Calculated properties

According to r²SCAN on r²SCAN+rVV10 geometries, a C atom (bonded to H and 2 O) of intact adsorbed HCOOH on clean a-InGaZnO₄ slab (coverage 0.86 per nm²) (remark: one small patch, and a learned potential made the glass; at best metastable, as a reacted form is lower) has a Bader effective charge of carbon in the ground state of 1.64 e.
At the r²SCAN on r²SCAN+rVV10 geometries level, a C atom (bonded to 3 H and Si; one of 3 alike) of intact adsorbed SiMe3(OEt) on clean (0001) surface of ruthenium (coverage 0.99 per nm²) (remark: at best metastable, as a reacted form is lower) shows a Bader effective charge of carbon in the ground state of -0.72 e and a spread of the C 1s initial-state shifts across like atoms (highest minus lowest) of 0.37 eV.
At the r²SCAN on r²SCAN+rVV10 geometries level, a C atom (bonded to 3 H and Si; one of 2 alike) of gaseous dimethoxydimethylsilane (SiMe2(OMe)2) (isolated molecule) shows a Bader effective charge of carbon in the ground state of -0.77 e and a net Bader charge of the core-ionized carbon atom, core-hole charge included of -1.37 e.
At the r²SCAN on r²SCAN+rVV10 geometries level, a C atom (in C10H10Ni; bonded to H and 2 C, and to Si of the surface; one of 2 alike) of reacted NiCp2 (inserted into a surface Si-Si bond) on Si(100)-(2×1), with one H on each dimer atom (coverage 0.85 per nm²) (remark: other products may be lower) shows a Bader effective charge of carbon in the ground state of -0.63 e, a net Bader charge of the core-ionized carbon atom, core-hole charge included of -1.30 e and a Bader electron gain ΔN of the adsorbate in response to core ionization (overestimates the transferred charge) of 0.34.
According to r²SCAN on r²SCAN+rVV10 geometries, a C atom (bonded to 2 H, O and C) of intact adsorbed EtOH on clean Ge(100)-p(2×2) with buckled dimers (coverage 0.78 per nm²) has a Bader effective charge of carbon in the ground state of 0.46 e.
According to r²SCAN (VASP), Al-site C at the (111) ISF in cubic AlP (space group F4̄3m) (charge +1) has a Q_Bader(C), site nearest the fault plane of -1.0 e, a d_min(C–P) at the site closest to the fault plane of 1.987 Å, a C off-site displacement (site nearest the fault plane) of 0.02 Å, a Bader charge on C in the bulk-like region far from the fault of -1.0 e, a smallest carbon–phosphorus separation well away from the fault of 1.989 Å and a C off-site displacement (far from the fault plane) of 0.00 Å.
According to r²SCAN on r²SCAN+rVV10 geometries, a C atom (in C9H17N2Zr; bonded to H, 2 C and Zr; one of 5 alike) of the adsorbed product of the step O-H* + ZrCp(NMe2)3 → O-Zr(C5H5)(NMe2)2* + HNMe2 on (0001) face of hexagonal-phase La₂O₃ after hydroxylation, with OH at an areal density of 10.0 nm⁻² (coverage 0.83 per nm²) (remark: one of several forms of this termination; the surface is metastable, as it has a lower form; the product may have lower forms) has a Bader effective charge of carbon in the ground state of -0.19 e and a spread of the C 1s initial-state shifts across like atoms (highest minus lowest) of 0.14 eV.
At the r²SCAN on r²SCAN+rVV10 geometries level, a C atom (bonded to 3 H and Al; one of 2 alike) of intact adsorbed AlMe2Cl on amorphous Si3N4 with 4.3 NH2 and 4.3 NH per nm² (coverage 0.86 per nm²) (remark: one small patch, and a learned potential made the glass; the surface is metastable, as it has a lower form) shows a Bader effective charge of carbon in the ground state of -0.69 e, a net Bader charge of the core-ionized carbon atom, core-hole charge included of -1.35 e, a Bader electron gain ΔN of the adsorbate in response to core ionization (overestimates the transferred charge) of 0.08 and a spread of the C 1s initial-state shifts across like atoms (highest minus lowest) of 0.13 eV.